First-principles data

With B3LYP-D4/C-PCM, we obtain for the fourth transition state in the aqueous cleavage of the Ta-O bond of TaO(OH)2-OTaO(OH)2 (a cluster model of Ta2O5) by H2SO4 (3 further explicit waters, etchant at 1 mol/L, its parts already together, a path on which the metal first binds the new group; at this point: Ta-O breaks) a length of the Ta–O bond to the leaving group of 3.201 Å and an imaginary frequency (absolute value) of 57 1/cm.
Calculations on gaseous TaO(NEtMe)3 with PBE0-D3(BJ) yield a central-atom-to-ligand Ta-O distance of 1.723 Å, a central-atom-to-ligand Ta-N distance of 1.987 Å, an intrinsic atomic orbital charge on the central Ta of 1.54 e and a net Bader charge on the Ta center of 2.63 e.